At the r2SCAN with semicore states level, an O atom (bonded to 2 Ga and 1 Zn at 1.84 to 1.93 Å) in a-InGaZnO4 (undefected host, quenched structure no. 2) (remark: such values missed their lab check; a learned potential made the glass) shows a ¹⁷O quadrupole coupling C_Q (eQV_zz/h) of 4.16 MHz.

According to r²SCAN, an O atom (bonded to 1 In and 2 Ga; 3.18 Å from the defect) at an O vacancy (charge +2; the missing O was bonded to 3 Ga; nearest metals Ga at 1.9 Å, Ga at 1.9 Å, Ga at 2.4 Å, Zn at 2.7 Å and Zn at 3.1 Å) in amorphous multicomponent oxide with In, Ga and Zn cations in a mole ratio of 1:3:2 (remark: such values missed their lab check; a learned potential made the glass) has a ¹⁷O quadrupole coupling C_Q (eQV_zz/h) of 5.74 MHz and an EFG tensor asymmetry of 0.37.